Simulation summary

With DFT-PBEsol, we obtain for the (101) facet of beta-As2BaZn2 (3.9 Å film) an ionization energy of 4.01 eV. With DFT-PBEsol, we obtain for the (10-10) facet of hexagonal SeZn (13.8 Å film) an ionization energy of 5.65 eV. Experiment gives SeZn (F-43m) an ionisation energy of 6.7 eV (approximate value). Calculations on the (010) facet of GaInN2 (Pmc2_1, orthorhombic) (5.9 Å film) with DFT-PBE yield an ionization energy of 5.14 eV. With DFT-PBE, we obtain for the (11-20) facet of ferroelectric LiNbO3 (R3c, rhombohedral) (5.2 Å film) an ionization energy of 6.32 eV. With DFT-PBEsol, we obtain for the (100) facet of AlAsIn2Sb2 (Imm2, orthorhombic) (6.6 Å film) an ionization energy of 4.75 eV. With PBE+D3(BJ), we obtain for the (0001) facet of α-quartz GeO2 (P3_221, trigonal) (5.7 Å film) an ionization energy of 8.09 eV. Calculations on the (100) surface of TiO2-II (Pbcn) (11.3 Å film) with DFT-PBEsol yield an ionization energy of 7.77 eV. When TiO2 (anatase, I41/amd) is measured, the ionisation energy is 7.3 eV (valence band maximum relative to vacuum). With revPBE, we obtain for the (11-20) facet of CsI2Rb (R-3m, rhombohedral) (8.1 Å film) an ionization energy of 4.51 eV. With rev-vdW-DF2, we obtain for a sheet of W2SSe3 (C2/m) (2 layers) an ionization energy of 5.03 eV. Calculations on the (010) facet of Al2As5Ga2In (Cm, monoclinic) (6.2 Å film) with DFT-r2SCAN yield an ionization energy of 5.39 eV. With DFT (LDA), we obtain for a 2D form of O2Sn an ionization energy of 8.65 eV. With rev-vdW-DF2, we obtain for the (10-10) facet of 4H-CSi (10.7 Å film, hydrogen-capped) an ionization energy of 5.21 eV. With rVV10, we obtain for the (0001) facet of Sn (P6_3/mmc, hexagonal) (3.8 Å film, hydrogen-capped) an ionization energy of 5.06 eV. With DFT-PBEsol, we obtain for the (010) facet of GaIn2Sb3 (Imm2, orthorhombic) (20.3 Å film) an ionization energy of 4.45 eV. Calculations on the (110) facet of InSb (14.1 Å film) with HSEsol yield an ionization energy of 4.97 eV. Experimentally, it has an ionisation energy of 4.77 eV (single crystal, (110) face, 300 K, p-type, 5e14 cm-3, photoelectric emission). Calculations on a thin (110)-oriented layer of AgGaS2 (about 8 Å thick (on the ordered crystal's own axes), with Te for the outermost S) with DFT (LDA) yield an ionization energy of 5.76 eV. With DFT-r2SCAN, we obtain for a 2D form of Se3TeW2 (Pmn2_1, orthorhombic) (2 layers) (remark: doubtful) an ionization energy of 4.49 eV. Calculations on the (10-10) facet of wurtzite CdTe (P6_3mc, hexagonal) (4.0 Å film) with HSE06@PBE yield an ionization energy of 5.82 eV. In experiments on CdTe (F-43m), the ionisation energy is 5.8 eV. Calculations on the (010) facet of CdHgS3Zn (Cm, monoclinic) (4.1 Å film) with HSE06@PBE yield an ionization energy of 6.61 eV. With HSE06@PBE, we obtain for the (100) surface of In2AlSb3 (I-4m2) (4.6 Å film) an ionization energy of 5.16 eV. With r2SCAN+D3(BJ), we obtain for the (010) facet of As2Ga4PSb (Cm, monoclinic) (10.3 Å film) an ionization energy of 5.11 eV. With DFT-PBEsol, we obtain for the (10-10) facet of wurtzite TeZn (P6_3mc, hexagonal) (11.1 Å film) an ionization energy of 5.16 eV. When TeZn (cubic) is measured, the ionisation energy is 5.76 eV (298 K, photoelectric threshold). With PBE+D3(BJ), we obtain for a 2D form of BiSbSe2Te (R3m, rhombohedral) (2 layers) an ionization energy of 5.30 eV. With PBEsol+D3, we obtain for the (11-20) facet of rhombohedral GaLaO3 (R-3c, rhombohedral) (5.5 Å film) an ionization energy of 5.92 eV. With DFT-HSE06, we obtain for the (001) facet of orthorhombic CaCl2 (Pnnm, orthorhombic) (4.1 Å film) an ionization energy of 8.94 eV. Calculations on the (100) facet of PbSe5Sn4 (I4/mmm, tetragonal) (8.5 Å film) with DFT-r2SCAN yield an ionization energy of 4.62 eV. Calculations on the (11-20) facet of Ga2NP (P3m1, trigonal) (7.1 Å film) with DFT-PBEsol yield an ionization energy of 5.38 eV. Calculations on the (11-20) surface of GaAlN2 (R3m) (4.7 Å film) with DFT-r2SCAN yield an ionization energy of 5.50 eV. With DFT-r2SCAN, we obtain for the (010) facet of AlInN2 (Cm, monoclinic) (5.0 Å film) an ionization energy of 5.32 eV. With DFT-PBE, we obtain for the (110) facet of zinc-blende GeSi (9.8 Å film, hydrogen-capped) an ionization energy of 4.53 eV. With optB88-vdW, we obtain for a 2D form of orthorhombic PdS2 (Pbca, orthorhombic) (2 layers) an ionization energy of 5.38 eV. Calculations on the (010) facet of CGe3Si6 (Cm, monoclinic) (3.8 Å film) with DFT-PBEsol yield an ionization energy of 5.12 eV.